Q: What does mBJ give for Hg3S2Se [P3m1]?
A: The direction-averaged hole mass mh (harmonic mean) is 0.147 mₑ.

Task: estimate the DFT (LDA) result for FeCrBr₄ [Cm].
Answer: total magnetic moment per atom 1.31 μB/atom

Q: What does DFT-PBE give for Ta₂LiNaO₄ [P-3m1]?
A: The volume is 10.5 Å3/atom.

Task: estimate the AM05 result for hcp Hf [P63/mmc] (remark: doubtful).
Answer: avg. Fermi velocity vF 3.559 10⁵ m/s